DFT results

GGA-PBEsol predicts that ScBi2FeO6 in R3 (+1.5% uniaxial strain along [0001]) (remark: not the ground state; without LO-TO splitting) has a highest Γ-point phonon frequency of 630 cm^-1. GFN1-xTB (tight binding) gives B3AlP4 in P-4m2 a volume per atom of 14.1 Å3/atom. GGA-PBEsol predicts that BaPbZr2O6 in Pmm2 has an electron band mass of 0.67 m0. DFT-LDA predicts that Ta3NbS8 in Imm2 has an E_f of -1.42 eV/atom. TPSS gives MoSiC2 in P-4m2 (+2% biaxial strain in the (001) plane) a density of states within about 0.2 eV of the Fermi energy of 0.664 states/eV per atom and a mean Fermi velocity ⟨vF⟩ of 3.932 10⁵ m/s. GGA-PBE predicts that TiTaHfAl9 in No. 42 has a density of states within about 0.4 eV of the Fermi energy of 0.318 states/eV per atom. r²SCAN gives RbN2 in No. 139 (ε_biax = +1.5% in the (100) plane) (remark: without LO-TO splitting) a highest Γ-point phonon frequency of 1995 cm^-1. GGA-PBE predicts that titanium monosilicide (TiSi) in No. 65 (-0.8% axial strain in the [001] direction) has a density of states within about 0.2 eV of the Fermi energy of 0.603 states/eV per atom, a total energy per atom referenced to zero strain of 0.393 meV/atom and an axial stress under uniaxial loading (tensile positive) of -1.322 GPa. r²SCAN gives Sr2HfTiO6 in No. 25 a volume per atom of 13.0 Å3/atom. PET-OMat-S+D3(BJ) (machine-learned potential) gives W2Mo2Se5Te3 in P3m1 a volume per atom of 21.5 Å3/atom. revTPSS predicts that Ge2ZrSnO6 in No. 160 has a direction-averaged hole mass mh (harmonic mean) of 2.016 m0. HSE predicts that Sc2CaTiO6 in No. 146 has a calculated bandgap energy of 5.06 eV.